Simulation summary

tetragonal Zr6Ti4MgAg [No. 139] by PET-MAD-S 1.6 (machine-learned potential) (remark: doubtful: it relaxed to a cell whose proportions differ from the given one's by over 8%) => lowest Γ-point phonon frequency excluding acoustic modes (imaginary reported as negative) 71.55 cm-1
cubic TiRhP [No. 216] by vdW-DF => lowest Γ-point phonon frequency excluding acoustic modes (imaginary reported as negative) 248.1 cm-1
trigonal ordered Hf0.5Zr0.5Se1.5Te0.5 [No. 156] by HSE06+D3(BJ) => lowest Γ-point phonon frequency excluding acoustic modes (imaginary reported as negative) 29.72 cm-1
tetragonal AgBGeO4 [No. 82] by DFT (r2SCAN) => lowest Γ-point phonon frequency excluding acoustic modes (imaginary reported as negative) 99.61 cm-1, Tr(κ_L)/3 at 300 K 4.608 W/m·K, c-axis lattice thermal conductivity at 300 K 4.152 W/m·K, isotopically pure lattice thermal conductivity κ_pure at 300 K, averaged over x, y and z 4.644 W/m·K
tetragonal WRu4Al3 [No. 139], uniaxial strain ε = -2.25% along [100] by DFT (r2SCAN) => lowest Γ-point phonon frequency excluding acoustic modes (imaginary reported as negative) 139.8 cm-1
triclinic ZnAl2SeTe3 [No. 1], -2.25% [001] uniaxial strain, lateral dimensions fixed by DFT (r2SCAN) => lowest Γ-point phonon frequency excluding acoustic modes (imaginary reported as negative) 65.95 cm-1, one-third of the trace of the high-frequency dielectric tensor 6.988, n_∞ (orientational average) 2.643
hexagonal TaSnSe2 [No. 187], -2.25% [1-100] uniaxial strain, lateral dimensions fixed by MACE-MPA-0 (machine-learned potential) => lowest Γ-point phonon frequency excluding acoustic modes (imaginary reported as negative) 24.60 cm-1
monoclinic ScSbSeTe2 [No. 12] by r2SCAN+D3(BJ) => lowest Γ-point phonon frequency excluding acoustic modes (imaginary reported as negative) 40.45 cm-1